Calculated properties

| compound | symmetry | case | method | remark | result |
|---|---|---|---|---|---|
| WMoPd4 | P4/mmm | - | PET-OMat-S (machine-learned potential) | without LO-TO splitting | maximum zone-center phonon frequency (no LO-TO splitting) 219 cm-1 |
| Pt4 Yb3 | R-3 | Vac_Pt^× (site 2 of 3), 28-atom cell | HLE17 | - | average DOS within approximately ±0.4 eV of the Fermi level 0.382 states/eV per atom |